Calculations on a ScMnGe(001) slab (I4/mmm, #139) (20.1 Å thick film) with PET-OMat-S (machine-learned potential) yield a surface formation energy of 0.68 J/m².